First-principles data

DFT (r2SCAN) gives manganese at the Σ27 (115)[1-10] symmetric tilt boundary in face-centered cubic copper (areal solute density 1/1.00 nm⁻²) (remark: this method missed its lab check) an impurity segregation energy from substitutional solution in bulk copper, energetically most favourable site (negative if bound) of -0.30 eV.
DFT (r2SCAN) predicts that Cl at the Cu/TiN coincidence phase boundary with (111) planes facing each other and Ti-terminated TiN (substituting on the most open Cu site, one solute atom per 0.66 nm², matched at 4:3 surface cells, rotated by 30°, TiN strained by -2.4% and -2.4%) (remark: not checked against measurements; an idealized interface, with no sites tried inside the TiN) has a segregation energy ΔE_seg from a bulk Cu substitutional site (negative if bound) of -1.07 eV.
DFT (r2SCAN) gives Ta at the coincidence interface of Cu(111) with Ta-terminated WC-type TaN(0001) (substituting at the Cu site of greatest compression, areal density one solute per 0.66 nm², 4:3 cell matching, rotation angle 30°, TaN in-plane strains of -0.6% and -0.6%) (remark: not checked against measurements; an idealized interface, with no sites tried inside the TaN) a segregation energy ΔE_seg from a bulk Cu substitutional site (negative if bound) of -0.23 eV.
DFT (r2SCAN) gives Ti at the coincidence boundary between Cu (111) and hexagonal wurtzite AlN (000-1) terminated by N (solute at an Cu site, 0.8 Å from the interface plane, 0.72 nm² of interface per solute atom, matching 13:9 surface unit cells, rotated 13.9°, AlN at -2.2% and -2.2% strain) (remark: not checked against measurements; an idealized interface, with no sites tried inside the AlN) a segregation energy ΔE_seg from a bulk Cu substitutional site (negative if bound) of -2.13 eV.